surface-hydroxylated m-HfO₂(001) (7.6 OH_br/nm²), surface O atom (bonded to Hf, and to Hf of the adsorbate; 0.7 Å above the adsorbate-free surface's top heavy atom) beside the adsorbed product of the step O-H* + (O)2Hf(NMe2)2* → (O)3Hf(NMe2)* + HNMe2 (earlier: Hf(NMe2)4 binds at O-H and loses NMe2 as HNMe2, then the grafted group loses NMe2 as HNMe2 to another O-H), coverage 0.95 × 10¹⁴ cm⁻² by r2SCAN ΔSCF on r2SCAN+rVV10 geometries (remark: its lab check passed, but had no case like this; the product may have lower forms) -> O 1s core-level binding energy (CLBE, from the surface's pre-adsorption vacuum level, aligned to one measured peak) 534.27 eV, ΔEB(O 1s) relative to the substrate line -1.03 eV, O 1s initial-state shift vs. the substrate line -1.12 eV, final-state contribution to the O 1s core-level shift relative to the substrate peak 0.09 eV